{"compound": "ScCo4Ni", "space_group": "F-43m", "method": "DFT (r2SCAN)", "E_form [eV/atom]": -0.09}
{"compound": "Cr3HfMgN5", "space_group": "P-1, #2", "method": "DFT (r2SCAN)", "magnetic moment per atom [μ_B/atom]": 0.00}
{"compound": "Cs2AgMoCl6", "space_group": "Fm-3m", "method": "hybrid DFT (HSE06)", "theoretical band-gap energy [eV]": 2.79}
{"compound": "Eu2O6TaY", "space_group": "R-3, #148", "method": "DFT (r2SCAN)", "mean atomic volume [Å^3/atom]": 14.0}